First-principles data

| Compound | Symmetry | Functional | Result |
|---|---|---|---|
| In4Zn2HgSe9 | No. 5 | HSE06 hybrid DFT | calculated band gap 1.69 eV |
| Pd5CaC3 | No. 14 | r2SCAN meta-GGA | cell volume per atom 14.2 Å3/atom |
| GeTeSe | P2/m | r2SCAN+rVV10 | cell volume per atom 30.6 Å3/atom |
| Sn2Cr2S5 | No. 57 | r2SCAN+rVV10 | crystal density 4.32 g cm⁻³; signed distance to the hull of all other phases (positive above) 21 meV atom⁻¹; crystal binding energy relative to isolated atoms 4.11 eV/atom |